Simulation summary

Hf2Pt2SnGe (Pm) / HSE06 / calculated E_gap: 1.33 eV
monoclinic SrY(BO3)2 (C2/c) / HSE06 / calculated E_gap: 0.00 eV
LaHfRh2 (Cmcm) / r2SCAN / calculated E_gap: 0.00 eV
C4H16Cl2CuN4O8 (P-1) / r2SCAN+U+rVV10 / calculated E_gap: 2.32 eV
trigonal Cs3Ag2ScCl8 (P-3m1) / HSE06 / calculated E_gap: 4.64 eV
tetragonal Ba2RhIr3Sb4 (P-4m2) / r2SCAN / calculated E_gap: 0.00 eV
Sr5O(PO4)3 (P63/m) / r2SCAN / calculated E_gap: 1.72 eV
tetragonal K2EuNb2O7 (I4/mmm) / HSE06 / calculated E_gap: 0.06 eV
BaCuCmSe3 (Cmcm) / HSE06 / calculated E_gap: 1.84 eV
MgSnGeO5 (C2/c) / HSE06 / calculated E_gap: 3.97 eV
monoclinic PbLaAgTe3 (P21/m) / r2SCAN+rVV10 / calculated E_gap: 1.45 eV
Sc7NCl12 (R-3) / HSE06 / calculated E_gap: 0.38 eV
trigonal KYCdBr6 (P-31c) / r2SCAN+rVV10 / calculated E_gap: 4.03 eV
V2ZnC (P63/mmc) / r2SCAN / calculated E_gap: 0.00 eV
Na3NpSb3Se8 (R-3m) / r2SCAN+rVV10 / calculated E_gap: 0.97 eV
Ti4V2Al3N3 (C2/c) / r2SCAN / calculated E_gap: 0.00 eV
trigonal RbLiTiI6 (P312) / r2SCAN+rVV10 / calculated E_gap: 1.25 eV
Tl2AgAlCl6 (P-3m1) / HSE06 / calculated E_gap: 4.62 eV
tetragonal K2MgCdSb2 (P-4m2) / HSE06 / calculated E_gap: 1.08 eV
orthorhombic Sr3CdBr8 (C222) / HSE06 / calculated E_gap: 4.80 eV
cubic CuMgCr4Se8 (F-43m) / HSE06 / calculated E_gap: 0.00 eV
orthorhombic Yb3O4Br (Cmcm) / HSE06 / calculated E_gap: 4.51 eV
tetragonal Sr2FeZrO6 (P4/mmm) / HSE06 / calculated E_gap: 0.00 eV
orthorhombic K2PtTeS (Imm2) / HSE06 / calculated E_gap: 1.95 eV
monoclinic BaAg2SiTeS3 (Cm) / HSE06 / calculated E_gap: 1.80 eV
monoclinic Na3PaPu2Te6 (C2/m) / HSE06 / calculated E_gap: 0.36 eV
Cs2ThBrCl5 (I4mm) / HSE06 / calculated E_gap: 5.89 eV
tetragonal CoNi2PdN (P4/mmm) / HSE06 / calculated E_gap: 0.00 eV
rhombohedral Cu3TeS3Cl (R3m) / HSE06 / calculated E_gap: 1.91 eV
tetragonal CaY5Al4 (P4/mmm) / r2SCAN / calculated E_gap: 0.00 eV
Y6PSe2S3 (C2/m) / r2SCAN / calculated E_gap: 0.00 eV
orthorhombic FeTeSe (Pmn21) / HSE06 / calculated E_gap: 0.00 eV